Simulation summary

Calculations on ordered Mg0.5Cd0.5S0.5Se0.25Te0.25 (space group Amm2) with r2SCAN yield a crystal density of 4.148 g cm⁻³, a mean nearest-neighbour distance of 2.543 Å, a unit-cell parameter a of 4.282 Å, a b-axis lattice constant of 8.518 Å, a c of 11.95 Å and a mean Mg-site bond distance (CN = 4) of 2.570 Å. Calculations on TlRb2As (space group Amm2) with r2SCAN yield a crystal density of 4.668 g cm⁻³, a mean nearest-neighbour distance of 3.223 Å, a unit-cell parameter a of 4.418 Å, a b-axis lattice constant of 5.450 Å, a c of 13.30 Å and a mean Rb-site bond distance (CN = 15) of 4.135 Å.